According to r2SCAN, CoPtCu$_{2}$ (space group P4mm) has a ΔH$_{f}$ of -0.02 eV atom⁻¹.
At the HSE06 level, ZrVSb (space group I4/mmm) (remark: doubtful: it includes the strain energy of another functional's geometry) shows a ΔH$_{f}$ of -0.62 eV atom⁻¹.
At the r2SCAN level, Nb$_{2}$Mn$_{2}$FeAl (space group Cmcm) shows a ΔH$_{f}$ of -0.16 eV atom⁻¹.
According to SevenNet-0+D3(BJ) (machine-learned potential), Sr$_{2}$TiPtO$_{6}$ (space group I4/m) has a ΔH$_{f}$ of -2.46 eV atom⁻¹.
At the r2SCAN+rVV10 level, Sc$_{2}$CrF$_{8}$ (space group C2/m) shows a ΔH$_{f}$ of -3.84 eV atom⁻¹.
At the PET-OMat-S (machine-learned potential) level, RbKMn2Cl6 (space group Cmmm) shows a ΔH$_{f}$ of -1.62 eV atom⁻¹.
According to r2SCAN+rVV10, CsLi$_{2}$BiBr$_{6}$ (space group R$\bar{3}$) has a ΔH$_{f}$ of -1.62 eV atom⁻¹.
At the r2SCAN level, Co$_{3}$Pt (space group I4/mmm) (remark: doubtful: it includes the strain energy of another functional's geometry) shows a ΔH$_{f}$ of -0.09 eV atom⁻¹.
At the LDA level, V4W5 (space group I4/mmm) (remark: doubtful: it includes the strain energy of another functional's geometry) shows a ΔH$_{f}$ of -0.07 eV atom⁻¹.
According to LAK, MgTl$_{2}$SiSe$_{4}$ (space group I$\bar{4}$2m) (remark: doubtful: it includes the strain energy of another functional's geometry) has a ΔH$_{f}$ of -0.77 eV atom⁻¹.
At the HSE06 level, BaZn$_{2}$AlSn (space group I4mm) (remark: doubtful: it includes the strain energy of another functional's geometry) shows a ΔH$_{f}$ of -0.36 eV atom⁻¹.
At the r2SCAN+rVV10 level, HfZr7Au8In4 (space group Amm2) shows a ΔH$_{f}$ of -0.61 eV atom⁻¹.